DFT results

| Crystal | Symmetry | Case | Functional | Remark | H–Si stretching force constant for the nearest Si atom [eV/Å²] | k_stretch(H–Si) for the 2nd–4th closest Si atoms to H [eV/Å²] |
|---|---|---|---|---|---|---|
| 3C-SiC | F-43m | H on C's site, charge +3 | HSE06 | from a small supercell, whose images affect the defect strongly; rough, as an atom is too loosely held to be harmonic | -1.0 | -2.0 |